First-principles data

Calculations on SrSc2IrO6 [P63/m] with r2SCAN yield a volume of 13 Å³ per atom.

With r2SCAN+rVV10, we obtain for B7Se3 [C2/m] a volume of 14 Å³ per atom.

Calculations on LaNb2O6 [C2/m] with r2SCAN yield a volume of 14 Å³ per atom.

With r2SCAN, we obtain for Mn6Ga2Ge [C2/m] a volume of 14 Å³ per atom.

Calculations on Hg2GeTe4 [I-4] with r2SCAN+rVV10 yield a volume of 33 Å³ per atom.

With r2SCAN+rVV10, we obtain for LaTiSbS6 [P6322] a volume of 27 Å³ per atom.

With r2SCAN, we obtain for Mn2SnSb [Pnma] a volume of 21 Å³ per atom.

Calculations on LaAl2 [Cmmm] with r2SCAN yield a volume of 26 Å³ per atom.